First-principles data

According to r²SCAN+rVV10, a free-standing 2D crystal of PtSe2Br2 [C2/m] (3 layers) has a cleaving energy of 0.3 J/m2.
At the rVV10 level, a free-standing 2D crystal of PtTaS2Se2 [Cm] (2 layers) shows a cleaving energy of 0.5 J/m2.
According to PET-OMAD-S+D3(BJ) (machine-learned potential), a sheet of TaMoReSe6 [Cm] (1 layer) has a cleaving energy of 0.9 J/m2.
According to LDA, a free-standing 2D crystal of GaYI4 [C2/m] (2 layers) has a cleaving energy of 0.2 J/m2.
According to rVV10, a free-standing 2D crystal of ZnSn2O3 [Pmn21] (1 layer) has a cleaving energy of 0.2 J/m2.
At the HSE06+D3 level, a sheet of Zr2Se3Te [Cm] (1 layer) shows a cleaving energy of 0.2 J/m2.
According to rVV10, a sheet of SnSe2 [R-3m] (1 layer) has a cleaving energy of 0.3 J/m2.
According to r²SCAN+D3(BJ), a free-standing 2D crystal of CrTa2S5Se [Cm] (1 layer) has a cleaving energy of 0.4 J/m2.
According to rVV10, a free-standing 2D crystal of NiTaTe2 [Pmna] (1 layer) has a cleaving energy of 0.5 J/m2.
At the r²SCAN+D3(BJ) level, a sheet of TiSnPt2Se8 [Cm] (1 layer) shows a cleaving energy of 0.3 J/m2.
According to PET-OMat-S+D3(BJ) (machine-learned potential), a free-standing 2D crystal of GaS [C2/m] (3 layers) has a cleaving energy of 0.3 J/m2.
According to HSE06+D3, a free-standing 2D crystal of CaO4Cl2 [Ccce] (2 layers) has a cleaving energy of 0.2 J/m2.